Calculations on a free-standing 2D crystal of Hf₃Se₅S with HSE06@PBE yield a calculated band gap of 1.5 eV.
Calculations on MgInAlO₄ (space group R3m) (under 4.5 GPa) with HSE06 hybrid DFT yield a calculated band gap of 4.3 eV.
With GGA-PBEsol, we obtain for Ga₃PAsSb (space group Cm) a calculated band gap of 0.0 eV.
Calculations on Pb₂HfSnO₆ (space group P4/mmm) with HSE06@PBE yield a calculated band gap of 3.6 eV.
With AM05, we obtain for Pb₂ZrSnO₆ (space group Fm-3m) (under 2.5 GPa) a calculated band gap of 2.5 eV.
With PW91, we obtain for orthorhombic InS (under +4.5% shear between [100] and [001]) a calculated band gap of 0.9 eV. Experimentally, unstrained InS (β, orthorhombic, Pnnm) has a band gap of 2.07 eV (indirect).
With HSEsol, we obtain for In₅PAs₄ (space group Cm) a calculated band gap of 0.4 eV.
With optB86b-vdW, we obtain for a free-standing 2D crystal of CrOBr a calculated band gap of 0.5 eV.
Calculations on TlF (space group Fm-3m) with GGA-PBEsol yield a calculated band gap of 1.8 eV.
Calculations on Li₂BiSbS₄ (space group Pmma) with r2SCAN+rVV10 yield a calculated band gap of 0.0 eV.
Calculations on Cd₂STe (space group P3m1) (+4.5% biaxial strain in (0001), no Poisson relaxation) with B3LYP yield a calculated band gap of 1.3 eV.
Calculations on hexagonal BN with DFT-LDA yield a calculated band gap of 3.4 eV. Experimentally, it has a band gap of 6.4 eV (hexagonal, approximate).
Calculations on S (space group P3₁21) ((0001) in-plane biaxial strain of +0.75%) with HSE06@PBE yield a calculated band gap of 2.8 eV. In the lab, unstrained S (Fddd) shows a band gap of 2.6 eV (300 K).
With RPBE, we obtain for Sn₅C₃Ge₂ (space group R3m) (under 2.5 GPa) a calculated band gap of 0.0 eV.
With GGA-PBEsol, we obtain for SnSi7C8 (space group Cm) (+1.5% shear strain between [001] and [010]) a calculated band gap of 1.4 eV.
With PBEsol0, we obtain for HP3-SiS₂ ((001) in-plane biaxial strain of -1.5%) a calculated band gap of 4.3 eV.